First-principles data

When the (Te_Si–Oᵢ) defect complex in Si (silicon) (charge +1, spin 1/2, about Cs symmetry, nucleus: O with 2 Si at 1.60 to 1.63 Å, part of the defect, 4.02 Å from the atom with the most spin) is calculated with r²SCAN on HSE06 geometries (remark: probably depends on the cell's size; in a test radical the isotropic part was over 25% off the all-electron value), the isotropic hyperfine parameter a for ¹⁷O is -0.01 MHz and the anisotropic ¹⁷O hyperfine coupling constant b (A∥ = a + 2b) is -0.64 MHz.